According to r2SCAN+rVV10, interstitial Ag in zinc-blende InP (F-43m) has a Q_Bader(Ag), q = +1 of 0.16 e.